Computed values

Calculations on a surface Ir atom (bonded to 9 Ir, and to N of the adsorbate; 0.2 Å above the adsorbate-free surface's top heavy atom) beside reacted ZrCp(NMe2)3 (split into C9H17N2Zr (on Ir) and C2H6N (on Ir)) on bare Ir(111) (coverage 0.98 per nm²) with r²SCAN+rVV10 (remark: other products may be lower) yield a shortest bond length Ir-Ir of 2.70 Å, a longest bond length Ir-Ir of 2.82 Å and a bond length Ir-N (to the adsorbate) of 1.97 Å.